Relaxed structures from a DFT study of a Si vacancy near the interface of pseudomorphic Si on Si0.75Ge0.25(001)

They can include metastable forms and reference structures, such as a clean host or a free molecule. Learned potentials proposed many of the starting structures, and made any amorphous part.

A periodic cell (Ge60Si419, charge +1, net moment 1 μB), relaxed in HSE06:
479
Lattice="12.287 12.287 0 -12.287 12.287 0 0 0 32.6992" pbc="T T T"
Si -0.616 1.871 0.69
Ge -1.847 5.525 0.712
Si 1.846 6.744 0.705
Si -6.767 8 0.704
Si 5.518 7.998 0.703
Ge -3.083 9.22 0.712
Ge 9.202 9.217 0.71
Ge 0.635 10.403 0.688
Si -7.977 11.672 0.714
Si 4.309 11.671 0.712
Si -4.3 12.89 0.684
Si 7.987 12.89 0.684
Si -0.617 14.157 0.688
Si -9.222 15.346 0.708
Si 3.066 15.346 0.708
Si -5.547 16.613 0.686
Si 6.742 16.615 0.687
Ge -1.849 17.811 0.711
Si 1.847 19.032 0.706
Ge 0.635 22.69 0.689
Si 2.428 4.895 2.049
Si -6.122 6.169 2.044
Si 6.163 6.166 2.043
Si 2.429 17.182 2.049
Ge 0.013 0.026 2.078
Si -1.215 3.667 2.096
Si -2.444 7.378 2.111
Si 1.244 8.557 2.099
Si -7.383 9.83 2.078
Si 4.902 9.829 2.077
Si -3.737 11.082 2.078
Si 8.548 11.08 2.077
Ge 0.014 12.313 2.078
Si -8.593 13.514 2.07
Si 3.694 13.514 2.069
Ge -4.909 14.753 2.071
Ge 7.378 14.753 2.072
Si -1.215 15.953 2.094
Si -2.445 19.663 2.11
Si 1.244 20.844 2.099
Si 0.608 4.318 3.442
Ge 4.288 5.55 3.42
Si -4.301 6.779 3.421
Si -9.218 9.224 3.448
Si 3.069 9.224 3.449
Si -5.554 10.453 3.445
Si 6.73 10.451 3.444
Si -10.404 12.906 3.45
Si 1.884 12.906 3.45
Si -6.766 14.102 3.444
Si 5.52 14.102 3.443
Si 0.609 16.605 3.44
Ge 4.289 17.838 3.419
Si -4.302 19.062 3.418
Si -3.038 3.06 3.46
Si -0.597 7.971 3.46
Ge -1.885 11.68 3.481
Ge 10.4 11.678 3.48
Si -3.037 15.347 3.459
Si -0.598 20.256 3.458
Ge 1.221 2.461 4.845
Ge -3.673 4.928 4.829
Si 0.007 6.138 4.831
Si 3.646 7.391 4.815
Si -4.92 8.603 4.766
Si 7.364 8.598 4.762
Si -1.209 9.804 4.804
Si -9.795 11.08 4.798
Si 2.493 11.081 4.8
Si -6.14 12.294 4.816
Si 6.144 12.294 4.814
Ge 1.222 14.749 4.843
Ge -3.672 17.214 4.828
Si 0.007 18.424 4.83
Si 3.646 19.679 4.815
Si -1.211 22.088 4.801
Si -2.476 13.548 4.871
Si 9.809 13.547 4.871
Ge -7.37 15.949 4.852
Ge 4.915 15.95 4.851
Si -0.648 1.849 6.24
Si -1.806 5.522 6.22
Si 1.841 6.75 6.191
Ge -6.755 7.963 6.172
Ge 5.533 7.961 6.173
Ge -3.064 9.175 6.176
Ge 0.628 10.473 6.192
Si -7.984 11.731 6.167
Si 4.302 11.732 6.171
Si -4.325 12.943 6.193
Si 7.958 12.942 6.192
Si -0.645 14.139 6.24
Si -5.514 16.583 6.233
Si 6.77 16.585 6.231
Si -1.804 17.808 6.22
Si 1.84 19.037 6.191
Ge -3.066 21.455 6.169
Ge 0.627 22.757 6.188
Si 3.06 3.082 6.252
Si 3.058 15.372 6.253
Si 1.223 8.584 7.54
Si 1.222 20.87 7.54
Si 0 0.036 7.602
Si -1.229 3.693 7.6
Si 2.455 4.928 7.581
Si -2.473 7.322 7.58
Ge -7.356 9.885 7.558
Ge 4.931 9.883 7.559
Ge -3.661 11.094 7.583
Ge 8.621 11.085 7.572
Si 0.003 12.329 7.606
Si -8.595 13.53 7.579
Si 3.689 13.534 7.581
Si -4.911 14.757 7.584
Si 7.368 14.758 7.581
Si -1.224 15.981 7.601
Si 2.453 17.218 7.583
Si -6.145 18.399 7.587
Si 6.138 18.401 7.585
Si -2.471 19.606 7.578
Si 0.622 4.313 8.949
Si 4.304 5.5 8.938
Si -4.31 6.717 8.925
Si -10.435 12.931 8.939
Si 1.85 12.94 8.947
Si -6.757 14.167 8.932
Si 5.523 14.173 8.934
Si 9.206 15.356 8.95
Si 4.301 17.79 8.94
Si -4.303 19.002 8.93
Ge -0.622 8 8.953
Ge 3.036 9.238 8.951
Si -5.51 10.462 8.955
Si 6.778 10.459 8.956
Si -1.805 11.708 8.991
Si 10.474 11.691 8.975
Si -3.071 15.358 8.953
Si 0.622 16.605 8.955
Ge -0.621 20.284 8.955
Ge 3.036 21.524 8.951
Si 1.268 2.484 10.297
Si -3.728 4.899 10.3
Si 0.032 6.14 10.322
Ge 3.697 7.343 10.348
Ge -4.902 8.59 10.32
Ge 7.392 8.588 10.325
Si -9.886 11.098 10.315
Si 2.397 11.101 10.315
Ge -6.107 12.326 10.323
Ge 6.171 12.326 10.316
Si -2.449 13.542 10.333
Si 9.821 13.52 10.307
Si 1.269 14.783 10.311
Si -7.372 15.973 10.324
Si 4.907 15.981 10.332
Si -3.715 17.185 10.305
Si 0.032 18.431 10.332
Si -1.228 9.867 10.355
Ge 3.693 19.632 10.352
Si -1.228 22.149 10.355
Ge -0.587 1.821 11.673
Si 3.074 3.092 11.69
Ge -1.867 5.567 11.66
Si 1.829 6.745 11.725
Si -6.738 7.955 11.732
Si 5.553 7.953 11.729
Si -3.06 9.256 11.71
Si 9.233 9.256 11.723
Si 0.615 10.456 11.705
Ge -8.025 11.695 11.697
Ge 4.258 11.7 11.695
Si -4.253 12.936 11.725
Si 8.022 12.936 11.716
Ge -0.572 14.148 11.718
Si 3.069 15.393 11.71
Si -5.534 16.591 11.688
Si 6.739 16.601 11.696
Ge -1.863 17.863 11.681
Si 1.828 19.036 11.735
Si 0.617 22.733 11.704
Si 1.253 8.616 13.045
Si 7.386 14.777 13.047
Ge -1.227 3.701 13.095
Si 2.474 4.919 13.07
Si -2.492 7.413 13.055
Ge -7.361 9.811 13.112
Ge 4.921 9.812 13.104
Si -3.671 11.084 13.074
Si 8.601 11.087 13.071
Si 0.015 12.266 13.094
Si -8.642 13.549 13.072
Si 3.641 13.555 13.074
Si -4.888 14.777 13.053
Si 2.473 17.226 13.101
Si -6.132 18.413 13.083
Si 6.142 18.425 13.101
Si -2.486 19.704 13.083
Si 1.257 20.904 13.056
Si 0.011 24.54 13.084
Ge -1.196 16.047 13.166
Si -3.112 3.115 14.444
Si 0.656 4.305 14.431
Si 4.305 5.537 14.44
Si -4.295 6.768 14.431
Ge -0.622 8.028 14.421
Si -1.833 11.672 14.433
Si 10.44 11.687 14.421
Si -10.447 12.872 14.433
Si 1.845 12.888 14.44
Ge -6.755 14.141 14.439
Ge 5.525 14.148 14.44
Si -4.304 19.062 14.444
Si 3.045 9.203 14.467
Si -5.484 10.46 14.461
Si 6.789 10.468 14.461
Si -3.101 15.405 14.462
Si 0.694 16.684 14.542
Si 4.29 17.84 14.479
Ge -0.608 20.326 14.453
Si 3.049 21.484 14.481
Ge 1.243 2.447 15.819
Si -3.693 4.941 15.808
Ge 0.02 6.135 15.829
Si 3.687 7.37 15.806
Si -4.869 8.609 15.788
Si 7.368 8.612 15.801
Si -1.231 9.871 15.826
Si -9.84 11.043 15.813
Si 2.453 11.059 15.808
Si -6.146 12.265 15.823
Si 6.135 12.275 15.826
Ge -2.479 13.526 15.817
Ge 9.8 13.534 15.806
Ge 1.247 14.754 15.841
Si -7.363 16.011 15.823
Si 4.92 16.015 15.834
Si -3.682 17.238 15.816
Si -1.257 22.171 15.821
Si 3.698 19.69 15.87
Ge 0.117 18.573 16.011
Si -6.697 7.988 17.137
Si 0.564 22.817 17.138
Si -0.636 1.873 17.194
Si -1.866 5.526 17.183
Si 1.881 6.765 17.2
Si 5.525 8.002 17.155
Si -3.058 9.22 17.169
Si 9.195 9.241 17.161
Si 0.616 10.458 17.171
Si -7.998 11.651 17.159
Si 4.287 11.678 17.167
Si -4.338 12.887 17.197
Si 7.947 12.898 17.192
Si -0.622 14.135 17.213
Si -9.176 15.368 17.19
Si 3.108 15.397 17.205
Si -5.519 16.607 17.172
Si 6.768 16.602 17.172
Si -1.84 17.809 17.199
Si 2.007 19.294 17.506
Si -0.021 0.027 18.526
Si -1.244 3.701 18.542
Si 2.467 4.91 18.539
Si -6.13 6.147 18.526
Si 6.13 6.155 18.514
Si -2.453 7.377 18.525
Si 1.233 8.61 18.525
Si -7.399 9.783 18.482
Si 4.901 9.834 18.52
Si -3.713 11.04 18.527
Si 8.573 11.059 18.533
Si -0.009 12.283 18.54
Si -8.595 13.5 18.514
Si 3.69 13.526 18.535
Si -4.927 14.749 18.524
Si 7.364 14.751 18.529
Si -2.506 19.659 18.489
Si -1.238 15.972 18.553
Si 2.495 17.238 18.581
Si 2.962 21.244 19.616
Si 0.617 4.288 19.878
Si 4.303 5.528 19.888
Si -4.292 6.755 19.878
Si -0.607 7.978 19.874
Si 3.069 9.218 19.881
Si -5.565 10.413 19.872
Si 6.739 10.437 19.881
Si -1.861 11.655 19.878
Si 10.42 11.689 19.863
Si -10.446 12.869 19.854
Si 1.842 12.899 19.88
Si -6.764 14.118 19.875
Si 5.536 14.113 19.887
Si -3.084 15.343 19.885
Si 9.206 15.357 19.884
Si 0.628 16.57 19.876
Si 4.352 17.767 19.914
Si -4.333 19.041 19.9
Si -0.857 20.194 20.044
Si -9.886 10.899 21.053
Si 1.231 2.43 21.218
Si -3.687 4.911 21.233
Si 0.004 6.133 21.228
Si 3.68 7.371 21.23
Si -4.922 8.589 21.227
Si 7.352 8.6 21.233
Si -1.233 9.816 21.227
Si 2.456 11.057 21.233
Si -6.162 12.261 21.211
Si 6.142 12.275 21.238
Si -2.472 13.496 21.23
Si 9.819 13.517 21.236
Si 1.229 14.732 21.238
Si -7.376 15.962 21.226
Si -3.697 17.19 21.225
Si 0.035 18.396 21.244
Si 3.681 19.62 21.19
Si -1.237 22.161 21.236
Si 4.939 15.934 21.258
Si -8.04 11.584 22.48
Si -0.613 1.833 22.573
Si -1.84 5.52 22.578
Si 1.841 6.749 22.581
Si -6.771 7.977 22.56
Si 5.515 7.978 22.59
Si -3.077 9.204 22.578
Si 9.191 9.193 22.586
Si 0.609 10.437 22.578
Si 4.296 11.668 22.586
Si -4.318 12.876 22.574
Si 7.983 12.893 22.586
Si -0.623 14.115 22.577
Si -9.223 15.341 22.569
Si 3.073 15.346 22.587
Si -5.539 16.574 22.583
Si 6.771 16.572 22.596
Si -1.867 17.811 22.583
Si 1.863 19.039 22.589
Si 0.632 22.707 22.558
Si -1.227 3.676 23.928
Si 2.454 4.899 23.924
Si -2.461 7.361 23.928
Si 1.224 8.593 23.93
Si -7.388 9.813 23.905
Si 4.91 9.825 23.935
Si -3.692 11.044 23.929
Si 8.604 11.057 23.935
Si -0.005 12.277 23.933
Si -8.627 13.455 23.866
Si 3.683 13.506 23.94
Si -4.924 14.723 23.921
Si 7.378 14.732 23.945
Si -1.228 15.959 23.927
Si 2.457 17.187 23.936
Si -6.148 18.42 23.93
Si 6.131 18.42 23.921
Si -2.457 19.652 23.937
Si 1.226 20.876 23.929
Si 0.007 24.559 23.911
Si -6.782 14.088 25.241
Si 0.613 4.293 25.28
Si 4.294 5.514 25.276
Si -4.308 6.749 25.273
Si -0.62 7.979 25.28
Si 3.066 9.207 25.282
Si -5.543 10.431 25.266
Si 6.755 10.431 25.282
Si -1.849 11.664 25.282
Si 10.455 11.66 25.276
Si -10.445 12.888 25.267
Si 1.837 12.893 25.285
Si 5.528 14.121 25.285
Si -3.083 15.347 25.274
Si 9.222 15.346 25.286
Si 0.61 16.579 25.283
Si 4.298 17.807 25.283
Si -4.307 19.032 25.284
Si -0.614 20.265 25.285
Si 3.069 21.495 25.276
Si 1.23 2.447 26.623
Si -3.692 4.905 26.628
Si -0.004 6.136 26.631
Si 3.682 7.361 26.625
Si -4.922 8.591 26.622
Si 7.373 8.591 26.633
Si -1.232 9.822 26.632
Si -9.832 11.051 26.626
Si 2.455 11.052 26.633
Si -6.154 12.272 26.619
Si 6.144 12.278 26.633
Si -2.459 13.509 26.632
Si 9.837 13.504 26.633
Si 1.226 14.737 26.635
Si -7.384 15.941 26.605
Si 4.913 15.964 26.633
Si -3.692 17.186 26.629
Si -0.005 18.421 26.636
Si 3.681 19.652 26.627
Si -1.228 22.109 26.635
Si -0.608 1.837 27.984
Si -1.85 5.52 27.98
Si 1.841 6.753 27.98
Si -6.761 7.977 27.975
Si 5.525 7.973 27.975
Si -3.08 9.211 27.978
Si 0.612 10.438 27.982
Si -7.992 11.666 27.98
Si 4.298 11.665 27.984
Si -4.312 12.894 27.973
Si 7.987 12.892 27.981
Si -0.617 14.127 27.987
Si -9.216 15.349 27.976
Si 3.071 15.354 27.984
Si -5.544 16.563 27.968
Si 6.754 16.578 27.984
Si -1.851 17.803 27.983
Si 1.842 19.041 27.982
Si -3.073 21.497 27.985
Si 0.617 22.725 27.982
Si -1.23 3.681 29.337
Si 2.458 4.909 29.326
Si -2.467 7.364 29.326
Si 1.231 8.597 29.332
Si -7.371 9.819 29.324
Si 4.916 9.817 29.326
Si -3.691 11.056 29.33
Si 8.6 11.054 29.337
Si -12.281 12.282 29.333
Si 0.003 12.283 29.332
Si -8.602 13.512 29.334
Si 3.687 13.513 29.336
Si -4.925 14.732 29.331
Si 7.368 14.734 29.335
Si -1.232 15.968 29.343
Si 2.458 17.2 29.333
Si -6.157 18.412 29.321
Si 6.134 18.422 29.331
Si -2.465 19.648 29.329
Si 1.232 20.885 29.334
Si 0.621 4.3 30.683
Si 4.293 5.524 30.69
Si -4.313 6.755 30.677
Si -0.619 7.978 30.67
Si -9.205 9.206 30.684
Si 3.08 9.205 30.683
Si -5.536 10.442 30.68
Si 6.751 10.44 30.682
Si -1.843 11.677 30.677
Si 10.448 11.676 30.68
Si -10.441 12.898 30.689
Si 1.845 12.898 30.688
Si -6.765 14.126 30.695
Si 5.526 14.127 30.696
Si -3.083 15.349 30.684
Si 9.21 15.35 30.686
Si 0.62 16.587 30.686
Si 4.295 17.814 30.693
Si -4.317 19.036 30.671
Si -0.618 20.264 30.671
Si 1.231 2.457 32.039
Si -3.714 4.909 32.022
Si 0.019 6.151 32.028
Si -4.946 8.592 32.026
Si 7.339 8.587 32.023
Si -1.233 9.823 32.003
Si -9.789 11.059 32.026
Si 2.498 11.059 32.025
Si -6.145 12.281 32.043
Si 6.143 12.28 32.043
Si -2.456 13.513 32.043
Si 9.833 13.513 32.044
Si 1.232 14.744 32.039
Si -7.387 15.971 32.048
Si 4.903 15.972 32.049
Si -3.716 17.193 32.02
Si 0.02 18.438 32.031
Si -1.233 22.109 32.005
Si 3.683 7.367 32.05
Si 3.684 19.656 32.053

A periodic cell (Ge60Si419), relaxed in HSE06:
479
Lattice="12.287 12.287 0 -12.287 12.287 0 0 0 32.6992" pbc="T T T"
Si -0.617 1.871 0.687
Ge -1.848 5.526 0.71
Si 1.847 6.745 0.704
Si -6.765 8.003 0.7
Si 5.519 7.998 0.701
Ge -3.082 9.222 0.709
Ge 9.202 9.216 0.708
Ge 0.636 10.405 0.686
Si -7.976 11.673 0.71
Si 4.309 11.673 0.711
Si -4.299 12.892 0.681
Si 7.987 12.89 0.682
Si -0.617 14.16 0.687
Si -9.221 15.346 0.706
Si 3.066 15.348 0.706
Si -5.547 16.614 0.683
Si 6.742 16.617 0.684
Ge -1.849 17.812 0.709
Si 1.847 19.034 0.704
Ge 0.635 22.69 0.686
Si 2.428 4.894 2.049
Si -6.121 6.171 2.043
Si 6.162 6.165 2.042
Si 2.429 17.183 2.048
Ge 0.012 0.025 2.076
Si -1.216 3.666 2.095
Si -2.444 7.379 2.11
Si 1.243 8.557 2.099
Si -7.383 9.831 2.077
Si 4.901 9.828 2.076
Si -3.738 11.083 2.077
Si 8.546 11.078 2.077
Ge 0.014 12.315 2.077
Si -8.593 13.513 2.069
Si 3.694 13.514 2.069
Ge -4.909 14.753 2.071
Ge 7.378 14.753 2.071
Si -1.217 15.954 2.095
Si -2.447 19.663 2.111
Si 1.243 20.844 2.098
Si 0.607 4.315 3.443
Ge 4.288 5.547 3.422
Si -4.3 6.778 3.422
Si -9.218 9.222 3.448
Si 6.729 10.447 3.447
Si -5.555 10.452 3.446
Si -10.405 12.902 3.45
Si -6.767 14.099 3.445
Si 5.52 14.1 3.445
Si 0.609 16.604 3.441
Ge 4.29 17.837 3.42
Si -4.304 19.059 3.421
Si -3.038 3.058 3.461
Si -0.598 7.968 3.462
Si 3.069 9.221 3.451
Ge -1.886 11.679 3.482
Ge 10.399 11.675 3.481
Si 1.884 12.905 3.451
Si -3.039 15.346 3.461
Si -0.599 20.254 3.459
Ge 1.22 2.457 4.846
Ge -3.674 4.926 4.832
Si 0.005 6.134 4.835
Si 3.644 7.386 4.819
Si -4.921 8.601 4.769
Si 7.36 8.592 4.769
Si -1.211 9.802 4.807
Si -9.796 11.077 4.8
Si 2.492 11.078 4.801
Si -6.142 12.292 4.819
Si 6.144 12.29 4.817
Ge 1.221 14.747 4.846
Ge -3.675 17.211 4.833
Si 0.006 18.422 4.833
Si 3.645 19.677 4.817
Si -1.213 22.084 4.804
Si -2.479 13.546 4.874
Si 9.808 13.543 4.873
Ge -7.371 15.945 4.856
Ge 4.916 15.948 4.854
Si -0.648 1.842 6.243
Si -1.807 5.517 6.227
Si 1.84 6.742 6.196
Ge 5.529 7.95 6.183
Ge -6.756 7.96 6.177
Ge -3.066 9.173 6.182
Ge 0.626 10.469 6.195
Si -7.986 11.725 6.171
Si 4.302 11.726 6.175
Si -4.328 12.939 6.199
Si 7.958 12.936 6.196
Si -0.648 14.136 6.243
Si -5.516 16.577 6.24
Si 6.771 16.581 6.237
Si -1.806 17.804 6.224
Si 1.84 19.034 6.194
Ge -3.068 21.449 6.174
Ge 0.626 22.751 6.192
Si 3.059 3.074 6.257
Si 3.058 15.368 6.257
Si 1.22 8.578 7.542
Si 1.22 20.865 7.547
Si 0 0.028 7.608
Si -1.226 3.684 7.605
Si 2.453 4.917 7.588
Si -2.476 7.317 7.586
Ge -7.36 9.88 7.566
Ge 4.93 9.876 7.566
Ge -3.666 11.091 7.592
Ge 8.62 11.078 7.579
Si -0.001 12.325 7.608
Si -8.598 13.521 7.586
Si 3.688 13.528 7.586
Si -4.916 14.751 7.594
Si 7.37 14.751 7.587
Si -1.226 15.977 7.606
Si 2.451 17.214 7.588
Si -6.151 18.385 7.602
Si 6.136 18.396 7.591
Si -2.474 19.6 7.586
Si -4.313 6.713 8.935
Si -10.437 12.919 8.95
Si 1.846 12.934 8.949
Si -6.763 14.155 8.944
Si 5.524 14.165 8.94
Si 4.299 17.786 8.947
Si -4.306 18.993 8.939
Si 0.624 4.299 8.959
Si 4.297 5.477 8.958
Ge -0.623 7.993 8.959
Ge 3.032 9.228 8.956
Si 6.778 10.45 8.963
Si -5.516 10.457 8.967
Si -1.807 11.705 8.997
Si 10.476 11.681 8.984
Si 9.211 15.344 8.957
Si -3.074 15.353 8.961
Si 0.62 16.601 8.962
Ge -0.623 20.276 8.964
Ge 3.032 21.518 8.961
Si 1.266 2.467 10.314
Si -3.724 4.889 10.301
Si 0.034 6.13 10.325
Ge -4.912 8.585 10.335
Ge 7.393 8.58 10.335
Si -9.891 11.087 10.331
Si 2.391 11.094 10.314
Ge -6.116 12.317 10.341
Ge 6.173 12.317 10.324
Si -2.45 13.539 10.343
Si 9.826 13.506 10.319
Si 1.267 14.777 10.315
Si 4.906 15.974 10.336
Si -3.72 17.176 10.317
Si 0.028 18.423 10.344
Ge 3.693 7.33 10.355
Si -1.232 9.861 10.359
Si -7.389 15.943 10.354
Ge 3.688 19.625 10.365
Si -1.227 22.14 10.368
Ge -0.583 1.799 11.696
Ge -1.863 5.555 11.663
Si 1.828 6.729 11.733
Si 5.549 7.944 11.734
Si -3.063 9.25 11.717
Si 9.234 9.244 11.736
Si 0.611 10.448 11.709
Ge -8.033 11.68 11.722
Ge 4.25 11.695 11.693
Si -4.255 12.931 11.734
Si 8.028 12.921 11.726
Ge -0.573 14.149 11.73
Si -9.229 15.33 11.737
Si 3.067 15.388 11.713
Si -5.543 16.577 11.697
Si 6.746 16.589 11.693
Ge -1.868 17.857 11.695
Si 0.616 22.718 11.725
Si -6.749 7.95 11.752
Si 1.823 19.03 11.751
Si 1.251 8.605 13.047
Si 7.389 14.766 13.047
Ge -1.227 3.688 13.102
Si 2.468 4.899 13.082
Si -2.486 7.403 13.055
Ge -7.381 9.801 13.147
Ge 4.91 9.807 13.098
Si -3.675 11.079 13.083
Si 8.604 11.072 13.089
Si 0.013 12.26 13.098
Si -8.677 13.485 13.146
Si 3.639 13.549 13.074
Si -4.895 14.767 13.068
Si 2.474 17.218 13.109
Si -6.139 18.402 13.088
Si 6.154 18.41 13.098
Si -2.485 19.697 13.103
Si 1.249 20.891 13.085
Si 0.008 24.515 13.118
Ge -1.192 16.048 13.186
Si 0.656 4.279 14.445
Si 4.3 5.524 14.448
Si -4.285 6.758 14.43
Ge -0.62 8.015 14.426
Si -1.835 11.669 14.439
Si 1.843 12.887 14.442
Ge 5.527 14.136 14.436
Si 9.174 15.392 14.448
Si -4.316 19.055 14.448
Si 3.039 9.197 14.468
Si -5.487 10.452 14.471
Si 6.772 10.462 14.454
Si 10.438 11.668 14.453
Si -10.483 12.763 14.548
Ge -6.764 14.122 14.457
Si -3.106 15.406 14.473
Si 4.31 17.818 14.469
Ge -0.614 20.32 14.489
Si 3.032 21.46 14.532
Si 0.7 16.699 14.566
Ge 1.237 2.416 15.84
Si -3.689 4.932 15.81
Ge 0.019 6.117 15.835
Si 3.673 7.36 15.808
Si -4.845 8.601 15.785
Si 7.324 8.606 15.788
Si -1.221 9.867 15.827
Si 2.454 11.057 15.807
Si -6.172 12.243 15.841
Si 6.131 12.269 15.825
Ge -2.486 13.523 15.824
Ge 9.792 13.527 15.814
Ge 1.247 14.754 15.844
Si -7.363 16.001 15.835
Si 4.931 16 15.828
Si -3.67 17.245 15.827
Si 3.742 19.654 15.864
Si -1.296 22.152 15.87
Si -9.955 10.888 16.003
Ge 0.156 18.593 16.058
Si -6.662 7.981 17.131
Si 9.128 9.226 17.148
Si -0.641 1.832 17.208
Si -1.862 5.506 17.19
Si 1.874 6.756 17.204
Si 5.503 7.994 17.157
Si -3.042 9.215 17.171
Si 0.62 10.462 17.174
Si -8.025 11.61 17.186
Si 4.285 11.674 17.167
Si -4.35 12.879 17.203
Si 7.938 12.893 17.197
Si -0.627 14.149 17.217
Si -9.177 15.353 17.2
Si 3.121 15.388 17.198
Si -5.514 16.611 17.177
Si 6.773 16.597 17.171
Si -1.836 17.855 17.213
Si 2.107 19.313 17.54
Si 0.404 22.517 17.46
Si -1.241 3.676 18.549
Si 2.468 4.903 18.543
Si -6.115 6.143 18.525
Si 6.139 6.162 18.519
Si -2.443 7.368 18.526
Si 1.234 8.61 18.525
Si -7.346 9.767 18.497
Si 4.897 9.833 18.521
Si -3.694 11.04 18.529
Si 8.564 11.06 18.536
Si -0.003 12.295 18.537
Si -8.602 13.482 18.524
Si 3.696 13.524 18.532
Si -4.924 14.751 18.527
Si 7.364 14.751 18.53
Si -1.228 16.002 18.545
Si -2.488 19.716 18.508
Si 12.227 12.268 18.557
Si 2.528 17.226 18.57
Si -0.564 20.565 19.582
Si 3.016 21.179 19.559
Si 0.619 4.279 19.88
Si 4.307 5.533 19.884
Si -4.284 6.761 19.88
Si -0.603 7.978 19.876
Si 3.064 9.227 19.882
Si -5.532 10.417 19.878
Si 6.733 10.439 19.883
Si -1.848 11.666 19.877
Si 10.38 11.723 19.906
Si -10.46 12.844 19.853
Si 1.841 12.927 19.876
Si -6.764 14.119 19.874
Si 5.539 14.112 19.889
Si -3.075 15.363 19.877
Si 9.198 15.37 19.89
Si 0.634 16.646 19.86
Si 4.373 17.758 19.916
Si -4.311 19.069 19.877
Si -9.881 10.857 21.017
Si 0.049 18.619 21.036
Si 1.232 2.417 21.216
Si -3.686 4.923 21.237
Si 0.008 6.13 21.227
Si 3.68 7.377 21.228
Si -4.901 8.594 21.232
Si 7.35 8.604 21.232
Si -1.225 9.824 21.225
Si 2.453 11.077 21.228
Si -6.154 12.264 21.209
Si 6.141 12.277 21.239
Si -2.465 13.514 21.221
Si 1.225 14.782 21.218
Si -7.369 15.968 21.222
Si -3.681 17.222 21.208
Si 3.718 19.618 21.189
Si -1.261 22.151 21.187
Si 9.795 13.547 21.255
Si 4.95 15.931 21.26
Si -8.044 11.573 22.456
Si -1.794 17.907 22.464
Si 1.846 19.067 22.517
Si 0.612 22.708 22.511
Si -0.616 1.839 22.575
Si -1.836 5.525 22.58
Si 1.843 6.753 22.579
Si -6.75 7.982 22.56
Si 5.516 7.987 22.584
Si -3.063 9.212 22.581
Si 9.203 9.216 22.558
Si 0.613 10.451 22.575
Si 4.293 11.678 22.584
Si -4.311 12.889 22.567
Si 7.971 12.904 22.598
Si -0.616 14.146 22.561
Si -9.219 15.342 22.562
Si 3.071 15.362 22.578
Si -5.522 16.591 22.567
Si 6.775 16.577 22.6
Si -1.224 3.682 23.93
Si 2.457 4.901 23.919
Si 6.141 6.14 23.922
Si -2.454 7.367 23.93
Si 1.227 8.602 23.925
Si -7.382 9.818 23.897
Si 4.909 9.833 23.931
Si -3.686 11.057 23.924
Si 8.605 11.056 23.924
Si -0.003 12.3 23.92
Si -8.622 13.45 23.85
Si 3.679 13.521 23.933
Si -4.915 14.74 23.908
Si -1.213 16.033 23.856
Si 2.442 17.22 23.894
Si 6.138 18.427 23.922
Si -2.45 19.669 23.898
Si 1.227 20.889 23.893
Si 0.013 24.554 23.891
Si 7.374 14.74 23.953
Si -6.776 14.094 25.225
Si -3.059 15.386 25.23
Si -3.063 3.064 25.287
Si 0.617 4.3 25.279
Si 4.298 5.519 25.269
Si -4.303 6.754 25.273
Si -0.614 7.988 25.28
Si 3.068 9.215 25.279
Si -5.539 10.44 25.258
Si 6.759 10.442 25.275
Si -1.843 11.681 25.272
Si 10.458 11.663 25.261
Si -10.445 12.89 25.252
Si 1.837 12.905 25.278
Si 5.521 14.133 25.286
Si 0.611 16.6 25.254
Si 4.285 17.823 25.26
Si -4.293 19.043 25.258
Si -0.61 20.275 25.257
Si 3.065 21.502 25.255
Si 1.233 2.448 26.615
Si -3.689 4.91 26.628
Si 0 6.143 26.63
Si 3.684 7.366 26.619
Si -4.92 8.6 26.616
Si 7.378 8.596 26.617
Si -1.23 9.836 26.625
Si -9.829 11.056 26.612
Si 2.454 11.061 26.627
Si -6.149 12.282 26.61
Si 6.141 12.285 26.628
Si -2.451 13.54 26.604
Si 9.842 13.505 26.626
Si 1.223 14.757 26.617
Si -7.382 15.944 26.595
Si 4.902 15.981 26.621
Si -3.688 17.2 26.611
Si -0.004 18.435 26.616
Si 3.678 19.664 26.613
Si -1.223 22.112 26.619
Si -0.606 1.84 27.978
Si -1.847 5.526 27.978
Si 1.845 6.758 27.978
Si -6.762 7.984 27.965
Si 5.532 7.978 27.964
Si -3.077 9.22 27.971
Si 0.614 10.446 27.978
Si -7.989 11.672 27.969
Si 4.297 11.672 27.98
Si -4.302 12.912 27.954
Si 7.988 12.897 27.974
Si -0.614 14.141 27.973
Si -9.213 15.352 27.969
Si 3.066 15.366 27.975
Si -5.538 16.57 27.953
Si 6.748 16.586 27.975
Si -1.847 17.813 27.968
Si 1.84 19.049 27.97
Si -3.069 21.502 27.972
Si 0.619 22.73 27.97
Si -1.228 3.684 29.333
Si 2.46 4.912 29.322
Si -2.465 7.372 29.322
Si 1.232 8.604 29.328
Si -7.37 9.826 29.316
Si 4.918 9.82 29.318
Si -3.687 11.071 29.317
Si 8.601 11.057 29.328
Si -12.279 12.284 29.327
Si 0.003 12.294 29.323
Si -8.601 13.515 29.328
Si 3.684 13.522 29.329
Si -4.922 14.74 29.322
Si 7.366 14.74 29.326
Si -1.231 15.978 29.333
Si 2.456 17.209 29.326
Si -6.155 18.415 29.311
Si 6.133 18.429 29.324
Si -2.464 19.654 29.32
Si 1.232 20.891 29.326
Si 0.623 4.302 30.68
Si 4.296 5.527 30.684
Si -4.313 6.76 30.671
Si -0.617 7.982 30.667
Si -9.204 9.21 30.677
Si 3.083 9.209 30.679
Si 6.753 10.442 30.676
Si -5.533 10.45 30.67
Si -1.841 11.684 30.671
Si 10.448 11.679 30.675
Si -10.44 12.9 30.684
Si 1.844 12.904 30.683
Si -6.762 14.13 30.687
Si 5.525 14.131 30.689
Si -3.081 15.355 30.677
Si 9.208 15.354 30.68
Si 0.62 16.593 30.681
Si 4.294 17.819 30.688
Si -4.315 19.039 30.664
Si -0.617 20.268 30.665
Si 1.231 2.458 32.036
Si -3.714 4.912 32.017
Si 0.02 6.153 32.026
Si 3.684 7.369 32.047
Si -4.945 8.599 32.019
Si 7.339 8.588 32.019
Si -1.233 9.828 31.999
Si -9.788 11.061 32.023
Si 2.498 11.063 32.02
Si -6.144 12.284 32.038
Si 6.142 12.282 32.038
Si -2.455 13.518 32.039
Si 9.832 13.515 32.04
Si 1.231 14.749 32.036
Si -7.386 15.973 32.044
Si 4.902 15.976 32.045
Si -3.716 17.197 32.016
Si 0.019 18.442 32.028
Si 3.684 19.66 32.049
Si -1.233 22.111 32.001
